Ia-3 In2O3 with 9.5×10²⁰ Ge atoms/cm³ occupying 3.12% of the In positions, periodic array of neutral dopants, site beside 6 O, at the undoped r2SCAN lattice, site symmetry -3, no spin-orbit coupling
functional: TASK on r²SCAN geometries
remark: the same calculation in HSE06 missed its lab check; another form is close in energy, and other methods may prefer it
calculated change in the band gap on doping (between the host-like band edges): -0.141 eV